| crystal | space group | system | functional | remark | result |
|---|---|---|---|---|---|
| TiFe2Co2Au | Imm2 | under biaxial strain of +2% in the (001) plane, other dimensions fixed | CHGNet 0.3.0 (machine-learned potential) | - | lowest optical phonon at the zone centre (negative if imaginary) -65.68 cm⁻¹ |
| SbI3Br2Cl6 | P-1 | - | CHGNet 0.3.0+D3(BJ) (machine-learned potential) | - | lowest optical phonon at the zone centre (negative if imaginary) 10.54 cm⁻¹ |
| aluminum vanadate | F-43m | (001)-plane biaxial strain: -1% | LDA | - | lowest optical phonon at the zone centre (negative if imaginary) -57.08 cm⁻¹ |
| KBeAs | P-6m2 | - | HSE | - | lowest optical phonon at the zone centre (negative if imaginary) 106.1 cm⁻¹ |
| indium monotelluride-II | - | uniaxial strain ε = -3% along [111] | N12 | - | lowest optical phonon at the zone centre (negative if imaginary) 74.19 cm⁻¹ |
| Sn2CGe | P63mc | -2.4% biaxial strain in the (10-10) plane | GGA-PBEsol | - | lowest optical phonon at the zone centre (negative if imaginary) 31.05 cm⁻¹ |
| Li2HfZn3 | P4/mmm | - | GGA-PBEsol | - | lowest optical phonon at the zone centre (negative if imaginary) 78.46 cm⁻¹ |
| La5SbP4 | Immm | - | GGA-PBEsol | - | lowest optical phonon at the zone centre (negative if imaginary) 60.45 cm⁻¹ |
| Hg2SnPbAs4 | I-42m | - | GGA-PBEsol | - | lowest optical phonon at the zone centre (negative if imaginary) 15.90 cm⁻¹ |
| ScNaSSe | R3m | - | GGA-PBEsol | doubtful | lowest optical phonon at the zone centre (negative if imaginary) 100.7 cm⁻¹ |
| Sc3SeS2 | Immm | - | LDA | - | lowest optical phonon at the zone centre (negative if imaginary) 92.17 cm⁻¹ |
| K2VI3F | Immm | - | r²SCAN | - | lowest optical phonon at the zone centre (negative if imaginary) 35.49 cm⁻¹ |
| gold difluoride | Cmce | under uniaxial strain of +2% in the [001] direction, other dimensions fixed | vdW-DF2 | - | lowest optical phonon at the zone centre (negative if imaginary) 75.32 cm⁻¹ |
| ordered Cd0.25Zn0.75Te | R3m | under uniaxial strain of +4.5% in the [11-20] direction, other dimensions fixed | r²SCAN | - | lowest optical phonon at the zone centre (negative if imaginary) 29.87 cm⁻¹ |
| TaRhCo | P63/mmc | (0001)-plane biaxial strain: +1.5% | HSE | - | lowest optical phonon at the zone centre (negative if imaginary) 76.88 cm⁻¹ |
| LiFeF6 | P312 | in the LiRuF6 lattice | PBEsol+U | - | lowest optical phonon at the zone centre (negative if imaginary) 81.98 cm⁻¹ |
| Zr2Ru3In | P4/mmm | - | HSE | - | lowest optical phonon at the zone centre (negative if imaginary) 96.29 cm⁻¹ |
| Zn6SeSTe4 | I222 | under biaxial strain of -2.4% in the (010) plane, other dimensions fixed | GGA-PBEsol | - | lowest optical phonon at the zone centre (negative if imaginary) 36.98 cm⁻¹ |
| ordered In0.75Ga0.25As0.75Sb0.25 | R3m | - | r²SCAN | - | lowest optical phonon at the zone centre (negative if imaginary) 35.37 cm⁻¹ |
| bismuth oxyselenide | Immm | - | MACE-MPA-0 (machine-learned potential) | - | lowest optical phonon at the zone centre (negative if imaginary) -52.80 cm⁻¹ |
| MgZn6O7 | R3m | - | PET-OMat-S (machine-learned potential) | - | lowest optical phonon at the zone centre (negative if imaginary) 43.65 cm⁻¹; mean lattice thermal conductivity at 300 K 30.85 W/(m K); lattice thermal conductivity across the c axis at 300 K 32.48 W/(m K); lattice thermal conductivity along the c axis at 300 K 27.58 W/(m K); mean lattice thermal conductivity at 300 K with a single isotope of each element 33.28 W/(m K) |
| rock-salt YN | Fm-3m | +1.2% shear strain between [001] and [110] | r²SCAN | - | lowest optical phonon at the zone centre (negative if imaginary) 196.9 cm⁻¹ |
| Ti3GaC | Cmcm | -2.4% uniaxial strain along [001] | r²SCAN | - | lowest optical phonon at the zone centre (negative if imaginary) 140.8 cm⁻¹ |
| ordered Mg0.75Hg0.25S | P-43m | external pressure of 2 GPa | r²SCAN | - | lowest optical phonon at the zone centre (negative if imaginary) 52.72 cm⁻¹; mean lattice thermal conductivity at 300 K 5.049 W/(m K); mean lattice thermal conductivity at 300 K with a single isotope of each element 5.150 W/(m K) |
| BaLa | Cmmm | - | WC | - | lowest optical phonon at the zone centre (negative if imaginary) -26.78 cm⁻¹ |
| ordered In0.5Al0.5BN2 | Pmm2 | - | PET-OMat-S (machine-learned potential) | - | lowest optical phonon at the zone centre (negative if imaginary) 150.4 cm⁻¹ |
| K2BaMo2O8 | R-3m | - | MACE-MPA-0+D3(BJ) (machine-learned potential) | - | lowest optical phonon at the zone centre (negative if imaginary) -50.33 cm⁻¹ |
| ordered In1.5Al0.5NAs | C2 | - | r²SCAN | - | lowest optical phonon at the zone centre (negative if imaginary) 76.06 cm⁻¹ |
| Zr4AuAg | P4/mmm | - | GGA-PBEsol | - | lowest optical phonon at the zone centre (negative if imaginary) 66.58 cm⁻¹ |
| Sc2Zr2FeRuCo2 | I4mm | (001)-plane biaxial strain: +1.2% | r²SCAN | - | lowest optical phonon at the zone centre (negative if imaginary) 116.1 cm⁻¹ |
| tin(IV) fluoride | I-43m | - | PET-OMat-S+D3(BJ) (machine-learned potential) | - | lowest optical phonon at the zone centre (negative if imaginary) 66.52 cm⁻¹ |
| Ga2PN | P4/mmm | - | HSE | - | lowest optical phonon at the zone centre (negative if imaginary) -262.9 cm⁻¹ |